Computed values

Ta2Ga [I4/mmm, tetragonal]; r2SCAN (remark: the magnetic order is undecided); largest local moment 0.13 Bohr magnetons; saturation magnetization 0.09 T; abs(P(E_F)) 5 %; E(lowest non-FM order) − E(FM) 1.5 meV per magnetic atom